Computed values

rev-vdW-DF2 predicts that the sublimation of 1/2 Al$_2$(NiPr$_2$)$_2$H$_4$(s) to AlC$_6$H$_{16}$N(g) (crystalline molecular solid, C2/c symmetry, primitive-cell Z = 2) (remark: this method missed its lab check on differences between like compounds; this functional's sublimation energies depend on the pseudopotentials) has a sublimation energy at 0 K without ZPE of 150.6 kJ/mol and a ΔH$_{sub}$(298 K) of 143.7 kJ/mol. PBE0-D3(BJ)//ωB97X-D3(BJ) predicts that the gas-phase dissociative electron attachment e⁻ + TeCl(NHMe) → Te(NHMe)⁻ + Cl (remark: not checked against measurements) has a thermochemical threshold E$_{th}$(0 K) of 1.28 eV. binary-encounter-Bethe (BEB) theory on Hartree-Fock orbitals with an ωB97M-V threshold predicts that gaseous AlMe(NH2)2 (name: diamido(methyl)aluminium) (remark: not checked against measurements) has a peak value of the total electron ionisation cross-section Q$_{ion}$ of 11.1 Å² and an electron ionization (EI) cross-section peak energy of 72 eV. r2SCAN on r2SCAN+rVV10 geometries gives the reaction Si-C + H2O → Si-OH + H-C of one molecule with one Si-C bond in CH$_2$-bridged OSG (SiCOH) with CH$_2$ at 25% of the bridging sites (modeled as Si$_{32}$C$_{16}$O$_{48}$H$_{32}$) (avg. over 3 typical bond sites) (remark: the same calculation in r2SCAN+rVV10 missed its lab check on reaction energies; the glass is a bond-switching model) an E(product) − E(empty glass) − E(free molecule) of -0.16 eV. rev-vdW-DF2//r2SCAN+rVV10 gives the ligand transfer F* + HCl → Cl* + HF, which hands Cl to a top Ga atom (originally bonded to 5 F) on 5-coordinated surface site of GaF$_3$ (01-12) (lateral cell area of 2.01 nm²) (remark: r2SCAN+rVV10 missed its lab check on barriers; a higher saddle may lie on the way; no saddle was found; the ligand ends on another atom) a forward activation energy, relative to the initial state (IS) of 0.76 eV. r2SCAN+rVV10 predicts that the reaction Si-O + H2O → Si-OH + H-O of one molecule with one Si-O bond in densified a-SiO$_2$ (single 1.62 Å bond picked for low TS energy, attacked Si 4-fold coordinated by O, leaving O 2-fold coordinated by Si, bond angle at that O 138°) (remark: barely checked against measurements; the glass is a bond-switching model; probably about 0.2 eV too low, to judge by coupled cluster on molecules) has an energy of the transition state with respect to the separated reactants (free molecule and glass) of 0.27 eV and an E$_{TS}$ − E(lowest state of the molecule beside the bond) of 0.76 eV. optB86b-vdW on r2SCAN geometries predicts that migration of the silver interstitial in titanium nitride (#225) (remark: not checked against measurements) has a migration barrier in all three dimensions of 0.57 eV and an E$_{sol}$ of Ag at the highest saddle point (μ_Ag = E$_{bulk}$) of 12.99 eV. LC-ωPBE-D3(BJ)/SMD//B3LYP-D4 with no outer waters and a literature proton hydration energy gives the aqueous equilibrium [TaO(OH)4(H2O)]⁻ ⇌ [TaO(OH)5]²⁻ + H⁺ (remark: the same calculation in ωB97M-V/SMD missed its lab check; the method's mean absolute error on like measurements is 4.1 log units) a negative base-10 logarithm of the acid dissociation constant at 25 °C of 15.9. RPBE-D3//r2SCAN+rVV10 predicts that InEt3 adsorbed on amorphous InGaZnO4 with 6.9 OH per nm² (coverage 0.86 per nm², intact) (remark: not checked against measurements; one small patch, and a learned potential made the glass; the surface is metastable, as it has a lower form) has an adsorption energy, defined as E(adsorbate/surface) − E(surface) − E(free adsorbate) of -1.23 eV. LDA on r2SCAN+rVV10 geometries predicts that a free-standing (001) film of 6 cation layers cut from polar orthorhombic (Pca21) HfO2 (polar axis c, 1×2 cell, with 2 × (OH⁻ added on the positive face and H⁺ added on the negative face), doped with 1 Ce for Hf per 52 Å² cell, dopants in the outermost cation layer at the polarization's negative face) (remark: not checked against measurements) has a solution energy (taking up fluorite CeO2 and giving off monoclinic HfO2) of -0.559 eV per Ce. DFT-PBEsol gives magnesium- and tantalum-codoped wurtzite AlN, with 16.7% and 8.33% of cation sites occupied, respectively (ε = -1% (biaxial), (0001) film, Al$_{36}$Mg$_8$Ta$_4$N$_{48}$ SQS supercell, collective wurtzite-to-wurtzite inversion via the layered-hexagonal geometry) (remark: the same calculation in r2SCAN+rVV10 missed its lab check; real films switch at far lower fields) an intrinsic coercive field from the maximum slope of the switching path, forward of 31.9 MV/cm and an ideal coercive field from the steepest point of the switching energy profile, backward of 30.4 MV/cm. r2SCAN+rVV10//rev-vdW-DF2 gives the reaction C2H2* → 2 CH* on Ir(111) precovered with 23.3 B per nm² (1.03 nm² cell) (remark: the same calculation in rev-vdW-DF2 missed its lab check on clean surfaces' barriers; the saddle has no imaginary mode on a rigid slab; the surface itself rearranges; the layer rearranges into a higher form than its reference, and a lower one may exist; the search may have missed a lower arrangement of the layer) a saddle-point energy with respect to the gaseous reactant of -2.83 eV. optB88-vdW//rev-vdW-DF2 gives the reaction Nb(CH3O)5(g) + 2 SiH3CH3(g) → NbSi2(s) + 5 HCHO(g) + 9/2 H2(g) + 2 CH4(g) (remark: this method missed its lab check, putting depositions too far uphill) an electronic reaction energy ΔE$_r$ of 7.19 eV, a ΔG$_{rxn}$ (200 °C, each gas at 1 bar) of 1.17 eV, a ΔG$_{rxn}$ (300 °C, each gas at 1 bar) of 0.12 eV and a ΔG$_{rxn}$ (400 °C, each gas at 1 bar) of -0.93 eV. DFT-HSE06 predicts that a silicon monovacancy in hafnium silicate (#141) (total magnetic moment 1 μB for q = -3 and 0 μB for q = -4, metastable configuration at q = -3) (remark: one charge is never the lowest (negative U); an unsure charge correction; such values missed their lab check) has an emission linewidth at 0 K for electron capture by the -3 charge state of 0.61 eV and a photoluminescence linewidth at 0 K for recombination of a valence-band hole with the defect in charge state -4 of 0.44 eV. DFT-r2SCAN gives a Si dangling bond (backed by three Si) near the interface of HfO2 on Si(001) (0.6 Å into the Si from interface 1, the upper (001) face of Si against HfO2, Fermi level at the VBM of Si, against H2 molecules) (remark: one site in one model; not checked against measurements) a formation energy starting from the H-saturated site, charge state q = 0 of 0.96 eV and a formation energy starting from the H-saturated site, charge state q = -1 of 1.59 eV. rev-vdW-DF2 gives the reaction chain-C6* → CCCCC* + C* on Al/Rh-terminated RhAl(110) (chain-C6: a chain of bare carbon atoms) a d(C–C) at the saddle point for the bond being cleaved of 2.18 Å, a magnitude of the imaginary frequency at the transition state in the rigid-slab approximation of 316 cm-1, a q$_{Bader}$(ads) at the TS of -2.60 e and a ZPE correction to E$_a$,fwd of -0.06 eV. DFT-HSE06 predicts that θ-CuGa$_2$ (#123) (remark: not checked against measurements) has a S$_F$, summed over both spins of 30.4 Å⁻², an average Fermi velocity of 14.5 ×10⁵ m/s and a DOS at E$_F$ of 0.207 states/(eV atom). r2SCAN-D4//ωB97X-D3(BJ) gives the gas-phase reaction CoCp(CO) + Si(OH)(NH2)3 → CoH(OSi(NH2)3)Cp(CO) (second reactant: a molecular model of a silanol on nitride; surface modeled: silicon nitride) (remark: not checked against measurements) a ΔH of reaction at 298 K of -8.1 kJ/mol. DFT-r2SCAN predicts that LaRuGe$_3$ (#107) (r2SCAN lattice parameters and atomic positions) has a specific Sharvin conductance, (001) plane of 0.503 ×10¹⁵ S/m², a specific Sharvin conductance, (100) plane of 0.343 ×10¹⁵ S/m², a specific Sharvin conductance, (110) plane of 0.334 ×10¹⁵ S/m², a specific Sharvin conductance, (101) plane of 0.383 ×10¹⁵ S/m² and a specific Sharvin conductance, (111) plane of 0.359 ×10¹⁵ S/m². DFT-PBEsol predicts that Y-doped wurtzite Al$_{0.83}$Sc$_{0.17}$N with Y on 2.08% of cation sites (no applied stress, one SQS realization with cell contents Al$_{39}$Sc$_8$YN$_{48}$) has a longitudinal sound velocity v$_{33}$^D of 9.34 km s⁻¹. r2SCAN-D4/SMD//B3LYP-D4 predicts that Si-Br bond cleavage in SiH$_2$(SiH$_3$)-Br (cluster model of halogen-etched Si) by aqueous OH⁻ (3 additional explicit water molecules, 1 M etchant, direct pathway without adduct formation) (remark: this method missed its lab check; rough, as its top isn't a saddle) has a ΔG‡ at 25 °C (maximum rise in G from the reactants or any prior minimum) of 30.5 kJ/mol and a log10 of the per-bond transition state theory rate in s⁻¹ at 25 °C in 1 M etchant of 7.4. r2SCAN+rVV10 predicts that a freestanding (11-20)-oriented α-Al$_2$O$_3$ (corundum structure, R-3c) film 6 cation layers thick (planes indexed using lattice constants 4.8, 4.8, 13.0 Å, after adsorption of 2 HCl on each face of the 36 Å² cell) (remark: not checked against measurements) has a cation interlayer relaxation Δd_1,2 vs. bulk (counted from the surface inward, top and bottom averaged) of 0.8 %, a cation interlayer relaxation Δd_2,3 vs. bulk (counted from the surface inward, top and bottom averaged) of 0.1 % and a cation interlayer relaxation Δd_3,4 vs. bulk (counted from the surface inward, top and bottom averaged) of 0.0 %. PBE0-D3(BJ) predicts that the gas-phase reaction InH2(NEt2) → InH(NEt2) + H (remark: not checked against measurements) has a bond strength as the dissociation enthalpy at T = 298 K of 287.1 kJ/mol and a reaction entropy change at 298 K, 1 bar of 118 J/(mol K). B3LYP-D4/C-PCM gives the first transition state in the aqueous cleavage of the Al-N bond of Al(OH)2(H2O)-NHAl(OH)2(H2O) (a cluster model of AlN) by NH3 (3 further explicit waters, etchant at 1 mol/L, a path on which the metal first binds the new group; at this point: Al-N forms) an internuclear distance of the scissile Al–N bond to the leaving group of 1.908 Å, an imaginary frequency magnitude of 132 cm-1, a length of the forming Al–N bond of 3.146 Å and an entering group–reaction centre–leaving group angle of 78 degrees.